[r²SCAN] monoclinic intermetallic Ag7Ga5 [C2/m, monoclinic]: calculated band gap = 0.00 eV